Calculated properties

ilmenite nickel titanium oxide; optB88-vdW (remark: not the ground state); maximum spin magnetic moment on a single atom 1.518 μ_B; vs expt.: ordered moment = 2.25 μB (ilmenite, for Ni)